DFT results

| Formula | Space group | System | Theory | Remark | Result |
|---|---|---|---|---|---|
| K2RbTeH | No. 123 | substitutional I impurity at the Te site, 1/8 substitution | PBEsol | doubtful | total spin magnetic moment of the cell 0.250 Bohr magnetons; maximum site-projected spin moment 0.010 Bohr magnetons |
| BiInAg (0 0 1) surface | No. 71 | t_film = 11.7 Å | r2SCAN+SOC | doubtful | average DOS within approximately ±0.2 eV of the Fermi level 0.422 states/eV per atom |
| GaAlAsSb | R3m | Pb substituting for Ga (next to 4 As), 1 in 8 | r2SCAN-L | doubtful: it includes the strain energy of another functional's geometry | energy of substitution 1.32 eV |
| USb2O6 | No. 12 | sheet, 2-layer | r2SCAN+rVV10+SOC | - | electron affinity 4.54 eV |
| InAuLu | No. 189 | - | r2SCAN | - | average DOS within approximately ±0.2 eV of the Fermi level 0.269 states/eV per atom |
| AlPtCa (1 0 0) surface | No. 129 | t_film = 8.4 Å | MS0 | - | average DOS within approximately ±0.2 eV of the Fermi level 0.443 states/eV per atom |
| Y2ZrZn3 | P-3m1 | (10-10) surface, 8.4 Å film | r2SCAN | - | E_vac − EF 3.09 eV |
| VB3 | No. 12 | neutral B vacancy (7-fold site), in the vanadium-rich limit, using a cell of 24 atoms | PET-OMat-S (machine-learned potential) | - | E_f 1.58 eV |
| Co2NbB2 | No. 36 | - | SevenNet-l3i5 (machine-learned potential) | - | V/N 9.8 A^3/atom |
| Cu2PtY3Mg3 | No. 189 | - | PBEsol | - | average DOS within approximately ±0.4 eV of the Fermi level 0.908 states/eV per atom |
| Ga5Al2P4As3 | R3m | Cd substituting for Al (next to 1 As and 3 P), 1 in 6 | r2SCAN+D3(BJ)-ATM | - | calculated max. energy gap near EF 1.373 eV; calculated E_gap (HOMO-LUMO) 0.000 eV |
| Ti3PbO7 | No. 11 | substitutional In impurity at the Ti site (site 3 of 3), 1/12 substitution | HSE06 | doubtful | calculated max. energy gap near EF 2.748 eV; total spin magnetic moment of the cell 0.500 Bohr magnetons; maximum site-projected spin moment 0.053 Bohr magnetons |
| ZrHf3Mg3 (0001) surface | No. 176 | t_film = 12.3 Å | HSE06 | - | average DOS within approximately ±0.2 eV of the Fermi level 0.677 states/eV per atom |
| PdZrSb2 | - | (100) film, about 8 Å thick (on the ordered crystal's own axes) | r2SCAN | - | calculated VBM–CBM gap 0.00 eV |
| Ni8Te | No. 139 | - | r2SCAN | - | average DOS within approximately ±0.2 eV of the Fermi level 1.138 states/eV per atom; spin polarisation near the Fermi level -60.40 %; maximum site-projected spin moment 0.588 Bohr magnetons |
| GaPd2Y (1 0 0) surface | No. 62 | t_film = 10.9 Å | r2SCAN | - | average DOS within approximately ±0.2 eV of the Fermi level 0.578 states/eV per atom |
| AlCu2Ba (10-10) surface | No. 194 | t_film = 3.7 Å | HSEsol | doubtful | E_vac − EF 3.53 eV |
| Zn3Pd (1 1 1) surface | No. 221 | t_film = 8.8 Å | OFR2 | - | average DOS within approximately ±0.2 eV of the Fermi level 0.460 states/eV per atom |
| Zn4AgAu2 | No. 12 | - | SG4 | - | average DOS within approximately ±0.4 eV of the Fermi level 0.258 states/eV per atom |
| Sn3PbTe4 | No. 65 | neutral Te-on-Sn antisite defect (site 2 of 2), 32-atom supercell, referenced to the pure elements | SOGGA | doubtful: it includes the strain energy of another functional's geometry | E_f 1.36 eV |
| Cu2Gd | No. 227 | - | r2SCAN | - | magnetic moment per atom 2.57 μB per atom |
| MgCa2S3 (0 0 1) surface | No. 71 | t_film = 11.6 Å | GW (G0W0@PBEsol) | - | calculated VBM–CBM gap 3.94 eV |
| Ga2TeSe | P63mc | - | rev-vdW-DF2 | - | harmonic mean of the directional hole effective masses 0.192 m_e |
| Cu5AgP | No. 123 | substitutional O impurity at the P site, 1/4 substitution | r2SCAN | - | cell parameter a 3.789 angstrom; unit-cell edge length c 6.303 angstrom; average bond length at the dopant site (8 nearest neighbors) 2.259 angstrom; volumetric strain based on volume per atom -1.968 % |